Computed values

F-43m GaSb containing 5.5×10²⁰ cm⁻³ of Hg_Ga defects (3.12% of Ga sites), regular array of uncharged dopant atoms, r2SCAN+rVV10-optimized cell of the undoped host, spin-orbit effects omitted
functional: TASK on r²SCAN geometries
remark: not checked against measurements
doping-induced valence band edge shift (aligned at the host cores): 0.133 eV
unfolded spectral weight of the valence band maximum: 93 %
Hg contribution to the valence band maximum: 2.7 %
change in CBM energy due to doping, with the host atom cores as reference: 0.056 eV
Bloch spectral weight of the CB edge: 98 %
proportion of the CBM wavefunction residing on Hg: 0.4 %